compound  space group  case  functional  remark  formation energy [eV]
NbSn3TiS10  P3m1  neutral S vacancy (site 7 of 10), 45-atom supercell, referenced to the pure elements  rVV10  -  1.86
Ag3SbF12  P-1  neutral F vacancy (site 2 of 6), 32-atom supercell, referenced to the pure elements  DFT (LDA)  doubtful: it includes the strain energy of another functional's geometry  2.15
Ti3Pt4Si4  C2/m  neutral Ti vacancy (14-fold site), 33-atom cell, from the pure elements  DFT-PBEsol  -  1.81
ordered W1.5Mo1.5Ni  P4mm  neutral W vacancy (next to 4 Mo, 4 Ni and 4 W), 32-atom supercell, referenced to the pure elements  DFT-HSE06  doubtful: it includes the strain energy of another functional's geometry  2.54
TiGeO4  P21212  neutral O vacancy (next to 2 Ge and 1 Ti), 24-atom supercell, referenced to the pure elements  DFT-r2SCAN  -  4.35
OsLa6I10  P-1  neutral Os-on-I antisite (site 4 of 5), 34-atom supercell, referenced to the pure elements  DFT-PBEsol  -  5.26
ordered Ge0.9375Si0.0625  Cm  neutral Ge vacancy (site 13 of 15), Ge-rich limit, 64-atom supercell  DFT-r2SCAN  doubtful: the k-mesh, or the interpolation on it, may be too coarse  2.71
GaV8C4  P-1  neutral Ga-on-vanadium antisite (site 1 of 4), 26-atom supercell, referenced to the pure elements  DFT-PBEsol  -  2.44
Ba2ThCu2Se5  C2/m  neutral Th interstitial, 30-atom cell, from the pure elements  DFT-PBEsol  -  3.32
Hg4SSe2Te  P1  neutral Se vacancy (site 1 of 2), 32-atom cell, from the pure elements  MACE-MPA-0 (machine-learned potential)  -  1.10
Mn2PdAu3  Cmmm  neutral Mn vacancy, 36-atom cell, from the pure elements  PET-OMat-S (machine-learned potential)  -  0.64
Sr2Al7Si  P-4m2  neutral Al vacancy (site 4 of 5), 40-atom cell, from the pure elements  r²SCAN+D4  -  0.53
Sc3Zr3MnAs2  P31m  neutral Mn-on-As antisite, 27-atom cell, from the pure elements  DFT-PBEsol  -  3.66
MoTiSiC3  P3m1  neutral C vacancy (site 2 of 6), 48-atom supercell, referenced to the pure elements  DFT-r2SCAN  doubtful  -0.23
Pd13Mo3  Amm2  neutral Pd-on-Mo antisite (next to 1 Mo and 11 Pd), Mo-rich limit, 32-atom supercell  PET-OMAD-S (machine-learned potential)  -  0.02
PtLaGe2  P21/m  neutral La vacancy, 32-atom supercell, referenced to the pure elements  DFT-PBEsol  doubtful  4.59
ZnIr6Ti5  C2/m  neutral Zn-on-Ir antisite (next to 4 Ir, 6 Ti and 2 Zn), 24-atom supercell, referenced to the pure elements  r²SCAN+D3(BJ)  -  1.45
Hg3CdSeTe3  Amm2  neutral Se vacancy, 32-atom supercell, referenced to the pure elements  DFT-PBEsol  -  2.10
Ta2Ti2GeSi  P4mm  neutral Kr in an interstitial position, 24-atom supercell, referenced to the pure elements  OFR2  doubtful: it includes the strain energy of another functional's geometry  11.44
Bi2AgPtO6  R3  neutral B in an interstitial position, 30-atom supercell, referenced to the pure elements  DFT-PBEsol  -  -3.81
ordered Mg0.4Zn0.6S  I-4m2  neutral O in an interstitial position, 50-atom supercell, referenced to the pure elements  DFT-HSE06  -  -0.51
RhSrBaGe  R3m  neutral Ba vacancy, 28-atom supercell, referenced to the pure elements  DFT-PBEsol  -  2.02
CuNiSr2P2  P-6m2  neutral P interstitial, 24-atom supercell, referenced to the pure elements  BEEF-vdW  doubtful: it includes the strain energy of another functional's geometry  1.30
Ag3Pt5  Cm  neutral Pt vacancy (site 1 of 3), Pt-rich limit, 32-atom supercell  DFT-r2SCAN  -  1.20